Computed values

Compound & Space group & System & Theory & Remark & Result \\
\hline
cubic Rh & Fm-3m, no. 225 & Ti_Rh + O_i defect complex, supercell of 108 sites, pair distance 3.19 Å, 2 shared host neighbours, O with 4 neighbouring Rh & RPBE on rescaled r2SCAN geometries & not checked against measurements; the interaction reaches far, so further shells and periodic images may matter & E_bind (> 0 attractive, < 0 repulsive) -0.039 eV \\
amorphous InGaZnO4 & - & Ga atom (neighbours O at 1.86, 1.86, 1.89 and 2.19 Å; H at 1.74 Å; nearest metal Zn at 3.03 Å; 1.74 Å from the defect) at an O vacancy holding one H (charge 0; as H on metal; the missing O was bonded to 2 In and 1 Zn; nearest metals In at 2.0 Å, In at 2.0 Å, Zn at 2.2 Å, Ga at 2.9 Å and Ga at 3.0 Å) & LAK on r2SCAN geometries & a learned potential made the glass; it may ionize in a larger cell; this form is never the stable one in HSE06 & local s spin magnetization inside the PAW sphere 0.004 electrons; spin-up minus spin-down p occupancy of the atom's PAW sphere 0.010 electrons; spin-up minus spin-down d occupation in the atom's PAW sphere 0.004 electrons \\
HfO2(-111) (monoclinic, hydroxylated, 2.3 terminal OH nm⁻² + 2.3 bridging OH nm⁻²) & - & Ta atom (bonded to 5 F, and to 2 O of the surface) of intact adsorbed TaF5, at a coverage of 0.76/nm² & PBEsol ΔSCF on r2SCAN+rVV10 geometries & not checked against measurements; partly dissociated, with a bond stretched by over 18%; a bond of the surface opens; less sure for a transition metal in a compound & Ta 4f7/2 BE shift from Ta with 5 bonded F neighbors in TaF5 vapor -3.18 eV \\
amorphous In-Ga-Zn oxide (In:Ga:Zn = 1:1:2) & - & O atom (bonded to 2 In and 2 Zn; 3.87 Å from the defect) at interstitial H (charge +1; as a hydroxyl; nearest metals Zn at 2.4 Å, Zn at 2.6 Å, Zn at 2.8 Å, Ga at 2.9 Å and In at 3.0 Å) & r2SCAN meta-GGA & such values missed their lab check; a learned potential made the glass; includes a lasting rearrangement of the glass & ¹⁷O NMR quadrupolar coupling parameter C_Q -1.85 MHz; quadrupolar asymmetry parameter ηQ 0.16 \\
tetragonal SrTiO3 & I4/mcm, no. 140 & substitutional technetium impurity at the titanium site, charge 0, spin 3/2, about C1 symmetry, nucleus: O with 1 Ti at 1.96 Å, 1 Tc at 1.97 Å and 3 Sr at 2.73 to 2.78 Å, 1.97 Å from the atom with the most spin, mean of 2 alike & r2SCAN on HSE06 geometries & some of the distortion may be the host's own; in a test radical the isotropic part was over 25% off the all-electron value & isotropic hyperfine parameter a for ¹⁷O -3.26 MHz; anisotropic ¹⁷O hyperfine coupling constant b (A∥ = a + 2b) 2.54 MHz \\
ZnO & - & complex formed by a substitutional silver impurity at the zinc site and a substitutional lithium impurity at the zinc site, charge -1, spin 1/2, about Cs symmetry, nucleus: O with 2 Zn at 1.92 Å, 1 Ag at 2.02 Å and 1 Li at 2.09 Å, 2.02 Å from the atom with the most spin & PBEsol on HSE06 geometries & - & isotropic hyperfine parameter a for ¹⁷O -10.6 MHz; anisotropic ¹⁷O hyperfine coupling constant b (A∥ = a + 2b) -31.1 MHz; ¹⁷O quadrupolar coupling constant CQ -3.38 MHz; local spin population from Voronoi analysis 0.198 electrons \\
amorphous La2Si2O7 & - & one H2O molecule, at one cell's bottleneck, in a ring of 2 La, 4 Si and 6 O atoms, centred 1.7 Å from the nearest atom of the undisturbed glass, closest contact H to O 1.52 Å & transition-state theory on r2SCAN+rVV10 & not checked against measurements; a learned potential made the glass; may hold only below about 10^-4 Pa; for the intact gas, which may also react with the glass; a lower path may be missing; uncertain by an order of magnitude or more; a real film may be far more permeable & base-10 logarithm of the gas permeability of that cell in mol/(m·s·Pa) at 25 °C in the dilute limit -32.9 \\
N vacancy with added F near the interface of h-BN on monolayer MoS2 & - & 1.8 Å into the h-BN from interface 1 & HSE06+D3(BJ) & one site in one model; includes a wider rearrangement of the stack; its depth differs with its charge; this method missed its lab check & (+2/0) charge transition level above the VBM of monolayer MoS2 1.24 eV \\
shorted thin-film capacitor of wurtzite-structured AlN(0001) with Ti-terminated TiN(111) as top and bottom electrodes & - & 8 cation planes thick, rock-salt TiN strained to fit the film, abrupt single-domain model, with 2/3 N added for each outermost cation at its top interface, polarized toward the top interface, planes counted from the interface that the polarization points away from & r2SCAN+rVV10 & not checked against measurements & average cation Bader charge in cation layer 7 2.40 e; average cation Bader charge in cation layer 8 2.14 e \\
bare Ni(111) & - & ordered monolayer of the carboxylic acid C12H25NO2 (R-COOH → RCOO* + ½ H2, R = 11-aminoundecyl), 4.81 molecules per nm², 1 per cell & rev-vdW-DF2 & not checked against measurements & reaction energy per molecule relative to the uncoated surface and gas-phase molecules (negative = favorable) -1.85 eV; reaction energy per unit area relative to the uncoated surface and gas-phase molecules (negative = favorable) -8.9 eV/nm²; substrate work function before coating 5.36 eV \\
cubic BN & F-43m, no. 216 & substitutional chromium impurity at the boron site, charge +1, spin 1, about Td symmetry, nucleus: B with 4 N at 1.55 to 1.57 Å, 4.44 Å from the atom with the most spin, mean of 12 alike & HSE06 hybrid DFT & - & CQ(¹¹B) -0.17 MHz; local spin population from Voronoi analysis 0.000 electrons \\
aqueous conversion of [WCl2(OH)2(H2O)2] (octahedral, triplet) to [WOCl2(H2O)3] (octahedral, singlet) & - & mass-balanced with liquid-phase water & r2SCAN-D4/SMD//B3LYP-D4 with no outer waters & not checked against measurements & ΔG° at 25 °C 48.8 kJ/mol \\
H-terminated Si(111) (one H per surface Si atom) & - & ordered monolayer of the alkene C8H3F5 (Si-H* + R-CH=CH2 → Si-CH2CH2R*, R = pentafluorophenyl), molecular coverage 3.13 nm⁻², 2 per periodic cell & r2SCAN+rVV10 on rev-vdW-DF2 geometries & not checked against measurements & reaction energy per molecule relative to the uncoated surface and gas-phase molecules (negative = favorable) -1.82 eV \\
rutile SnO2 & P42/mnm, no. 136 & substitutional copper impurity at the tin site, charge state -1, 2 unpaired electrons, free-carrier scattering neglected, defect concentration 1 × 10²⁰ cm⁻³ & PBEsol (partly with r2SCAN force constants) + T-matrix and Boltzmann transport & the same calculation in r2SCAN missed its lab check on dopants that give free carriers; the defect's scattering is probably a little low; leaves out scattering by the defect's spin or reorientation & average phonon-defect scattering rate at 1.5 THz 0.73 ns⁻¹; average phonon-defect scattering rate at 2 THz 2.5 ns⁻¹; average phonon-defect scattering rate at 3 THz 39 ns⁻¹; average phonon-defect scattering rate at 4 THz 51 ns⁻¹; average phonon-defect scattering rate at 6 THz 57 ns⁻¹; average phonon-defect scattering rate at 8 THz 27 ns⁻¹ \\
pristine Ir(111) & - & Cl atom (bonded to 3 Ir of the surface) of the adsorbed product of the step TiCl4 → TiCl3* + Cl*, at a coverage of 0.98/nm² & r2SCAN ΔSCF on r2SCAN+rVV10 geometries & its lab check passed, but had no case like this; the product may have lower forms & Cl 2p3/2 BE (vs. EF, one-point calibration to experiment) 198.73 eV \\
the reaction Ru(dmbd)* → Ru(CH3C(CH)C(CH2)CH3)* + H* on Al/Ru-terminated RuAl(110) & - & dmbd: 2,3-dimethylbutadiene & rev-vdW-DF2 & this method missed its lab check; the barrier may be too low, as DFT didn't follow the whole path & activation barrier relative to the adsorbed reactant 0.74 eV \\